Computed values

When BiNbOF6 in Aem2 is calculated with r2SCANh, the computed bandgap energy is 4.60 eV.
When LiMg3Pd2AgSn3 in P3m1, no. 156 is calculated with r2SCAN+rVV10, the computed bandgap energy is 0.00 eV.
We ran DD-r2SCANH with spin-orbit coupling on NaSbP2S6 in P2_1, no. 4 and found that its computed bandgap energy is 3.39 eV.
We ran HSE06 hybrid DFT on Cs2Hg2ZnSnSb4 in P4_2/mcm, no. 132 and found that its computed bandgap energy is 0.00 eV.
When YIrH6 in R-3m is calculated with HSE06 hybrid DFT, the computed bandgap energy is 3.03 eV.
When LiThSbO in P4/nmm, no. 129 is calculated with r2SCAN meta-GGA, the computed bandgap energy is 0.57 eV.
We ran HSE06 hybrid DFT on CaHfO3 in Cmcm, no. 63 and found that its computed bandgap energy is 4.70 eV.
When Sc2OS in P6_3/mmc, no. 194 is calculated with r2SCAN+rVV10, the computed bandgap energy is 0.00 eV.
We ran HSE06 hybrid DFT on half-Heusler FeTiTe and found that its computed bandgap energy is 2.03 eV.
We ran HSE06 hybrid DFT on Pb4HfTi3O12 in R-3m and found that its computed bandgap energy is 0.00 eV.
When Cu4Si2SeS5 in Cm, no. 8 is calculated with r2SCAN meta-GGA, the computed bandgap energy is 1.40 eV.
When Na4Al3Ge3O12I sodalite is calculated with HSE06 hybrid DFT, the computed bandgap energy is 4.85 eV.